DFT results

| formula | symmetry | system | method | remark | electron affinity [eV] | experiment |
|---|---|---|---|---|---|---|
| (110)-oriented In2O3 surface | C2/m | 9.5 Å thin film | LAK | - | 4.78 | In2O3 (Ia-3): electron affinity 4.5 eV |
| (100)-oriented Cs2PdI6 surface | I4/mmm | 4.6 Å thin film | r²SCAN | - | 4.85 | - |
| (001)-oriented beta-TaNO surface | P21/c | 5.2 Å thin film | HSE06@PBE | - | 4.04 | - |
| (10-10)-oriented wurtzite MgSe surface | - | 14.6 Å thin film | PBEsol+D3 | - | 3.70 | - |
| Al2SiO5 | Cmcm | (001) surface, 4.5 Å film | PBEsol | - | 2.49 | - |
| Sn3GeSe4 | Cm | sheet, 1 layer | rev-vdW-DF2 | doubtful | 3.81 | - |
| trigonal Te | P3121 | (0001) surface, 5.9 Å film | PBEsol | - | 4.88 | Te (P3121): electron affinity 4.6 eV |
| (110)-oriented Sc3InAlN5 surface | I4mm | 6.6 Å thin film | LDA | - | 3.06 | - |
| (11-20)-oriented GaBAs2 surface | R3m | 7.4 Å thin film | LDA | - | 4.46 | - |
| (11-20)-oriented ilmenite-type CdSnO3 surface | - | 8.2 Å thin film | PBE | - | 5.55 | - |
| 1T-PtSe2 | P-3m1 | two-dimensional structure, layer number N = 1 | LDA | - | 4.62 | - |
| (110)-oriented Mg2CdZnO4 surface | P4mm | 4.4 Å thin film | HSE06@PBE | - | 3.55 | - |
| (0001)-oriented Al2O3 surface | P3121 | 8.3 Å thin film | HSE06@PBE | - | 3.07 | Al2O3 (amorphous): electron affinity 3 eV |
| Al2PAs | R3m | (11-20) surface, 6.0 Å film | PBE | - | 5.08 | - |
| Y2Bi2Se3Te3 | Cm | two-dimensional structure, layer number N = 1 | PBE+D3(BJ) | doubtful | 3.71 | - |
| GaP | - | film with its surfaces parallel to the (10-10) planes, t ≈ 10 Å, outermost P atoms replaced with N | AM05 | - | 4.05 | - |